Simulation summary

- SmZnPO (space group P4/nmm): DFT-r2SCAN average volume per atom 17.1 A^3/atom
- PbLa2S3F2 (space group P4/nmm): DFT-r2SCAN average volume per atom 21.1 A^3/atom